First-principles data

At the r2SCAN+rVV10//rev-vdW-DF2 level, Si2H6* → SiH3SiH2* + H* on acac-precovered Ru(0001) (1.9 acac/nm²) (1.59 nm² cell, acac: acetylacetonate) (remark: the same calculation in rev-vdW-DF2 missed its lab check on clean surfaces' barriers; an adsorbate has partly split; an adsorbed state may be short-lived) shows a reverse barrier referenced to the products adsorbed separately of 0.18 eV.
At the transition-state theory on r2SCAN+rVV10 level, (cyclopentadienyl)tris(dimethylamido)hafnium adsorbed on a full inhibitor layer of (dimethylamino)trimethylsilane (bound by SiMe3(NMe2) → SiC5H14N* + ½ H2; 2.0 per nm²) on bare W(110) (1.48 nm² cell, gas at 10 Pa) (remark: not checked against measurements; with estimated vibrations) shows a log10(θ) at adsorption-desorption equilibrium for the intact molecule, 250 °C, reactions ignored of -9.5.